Computed values

| Compound | Symmetry | Case | Method | Remark | Result |
|---|---|---|---|---|---|
| (001)-oriented La5Ga2 surface | C2/c, monoclinic | 8.7 Å film | PBEsol | doubtful: the cells may differ in a second way, such as a distortion that only some of them made, so their differences needn't come from the stated change | specific surface energy 0.9 J/m^2 |
| (101)-oriented TaNb2W3 surface | P4/mmm, tetragonal | 12.2 Å film | r²SCAN | - | density of states within about 0.2 eV of the Fermi energy 0.854 states/eV per atom |
| (010)-oriented GaAl4PAs4 surface | Cm, monoclinic | 4.0 Å film | LDA | - | electron affinity 3.9 eV |
| K2Cr2O7 | C2/c, monoclinic | vanadium-on-Cr substitution, 1 in 8 | TASK | - | net spin magnetic moment per cell 1 Bohr magnetons; largest atomic spin magnetic moment 0.758 Bohr magnetons |
| NbMo3S4Se4 | Pmm2, orthorhombic | - | rVV10 | - | density of states within about 0.4 eV of the Fermi energy 0.363 states/eV per atom |
| ZrMoO4 | Cmmm | - | HISS | - | magnetic moment 0.3 μ_B/atom |
| CuTa2O6 | P-1 | - | r²SCAN | not the ground state; doubtful | electron band mass 2.44 m_0 |
| NbRhCo4 | F-43m | neutral Nb-on-Co antisite, 24-atom cell | PBEsol+DMFT | - | largest long-lived d-shell local moment in the paramagnetic state 0.656 Bohr magnetons; largest instantaneous d-shell magnetic moment 1.748 Bohr magnetons |
| CoNi2Cu | P4/mmm | (110) surface, 5.2 Å film | HSE12s | - | computed VBM–CBM gap 0.0 eV |
| pyrite-type SiN2 | - | As-on-Si substitution, 1 in 8 | mBEEF | - | ΔE_sub 5.9 eV |
| Pt7Ni4 | P-1, triclinic | - | r²SCAN | doubtful | G_Hill 84.96 GPa; Young's modulus (Voigt–Reuss–Hill average) 226.7 GPa; Voigt-Reuss-Hill Poisson ratio ν_VRH 0.334; longitudinal sound velocity vl (polycrystalline) 4.432 km/s; polycrystalline shear wave velocity 2.212 km/s; Debye temperature from elastic constants 307.2 K |
| (110)-oriented Zr3GeO surface | Cmcm, orthorhombic | 6.7 Å film | LDA | - | WF 3.7 eV |
| Sr2AgPdNi4Au4 | C2 | - | MACE-MPA-0 (machine-learned potential) | - | average volume per atom 19 Å3/atom |
| (10-11)-oriented Y3Se2 surface | R-3c, rhombohedral | 5.7 Å film | PBEsol | - | WF 3.1 eV |
| La2RhAu3Zn4 | P-4m2, tetragonal | - | r²SCAN | - | density of states within about 0.4 eV of the Fermi energy 0.577 states/eV per atom |
| GeP | R-3m, rhombohedral | 2D slab, 2 layers | HISS | - | electron affinity 4.4 eV |
| Au5Ag | P4/mmm, tetragonal | Mg-on-Ag substitution, 1 in 4 | HSE06 | - | ΔE_sub -1.2 eV |
| MgPb4S4Se | C2/m, monoclinic | - | r²SCAN | - | hole effective mass mh* harmonically averaged over directions 0.232 m_0 |
| (010)-oriented Bi2InSbTe6 surface | Imm2, orthorhombic | 9.5 Å film | r²SCAN | doubtful: the cells may differ in a second way, such as a distortion that only some of them made, so their differences needn't come from the stated change | WF 4.3 eV |
| (100)-oriented Cs2MoOF5 surface | I4mm, tetragonal | 6.4 Å film | HSE06 | - | specific surface energy 0.1 J/m^2 |
| BaLaCuO4 | I4mm, tetragonal | Zn-on-Cu substitution, 1 in 5 | r²SCAN | - | ΔE_sub -1.2 eV |
| (010)-oriented BaMgF4 surface | Cmcm, orthorhombic | 7.2 Å film | r2SCAN-L | doubtful: it includes the strain energy of another functional's geometry | specific surface energy 0.3 J/m^2 |
| cubic BaZrO3 | Pm-3m, cubic | Cr-on-Zr substitution, 1 in 8 | r²SCAN | doubtful | ΔE_sub 5.7 eV |
| BiB2O4F | P32 | Zn substituting for B (next to 1 F and 3 O), 1 in 6 | r²SCAN | - | ΔE_sub 5.1 eV |